r²SCAN on HSE06 geometries predicts that the H–vacancy complex (H(i)–Vac(Al)) in theta-Al2O3 (charge -1, spin 1/2, on the Al site with 4 O at a mean 1.77 Å, about Cs symmetry, nucleus: Al with 6 O at 1.85 to 2.04 Å, 1.89 Å from the atom with the most spin, mean of 2 alike) has a quadrupole coupling eQVzz/h of ²⁷Al of 3.22 MHz and a net spin on the atom (in its Voronoi cell) of -0.006 electrons.
PBEsol on HSE06 geometries predicts that a Co-for-Al substitution in wurtzite AlN (charge -1, spin 3/2, about C3v symmetry, nucleus: Al with 4 N at 1.84 to 1.91 Å, 3.11 Å from the atom with the most spin, mean of 6 alike) has a quadrupole coupling eQVzz/h of ²⁷Al of -4.43 MHz and a net spin on the atom (in its Voronoi cell) of 0.010 electrons.